DFT results

hybrid DFT (HSE06) gives an O vacancy with one H inside, in amorphous InWO (cation ratio In:W = 5:1) (site-averaged) (remark: a learned potential made the glass; not checked against measurements) a reaction energy per H of filling the vacancy from H2 gas (negative if favourable) (charge 0 when empty and +1 when filled, Fermi level at the conduction band minimum) of -0.32 eV.